GaAs with 5×10¹⁶ cm⁻³ Si at +0.3% strain was studied in VASP (PBEsol), where its binding energy (BE) equals 22.6 meV, its r_rms equals 4.32 nm and its freeze-out temperature Tf equals 103 K.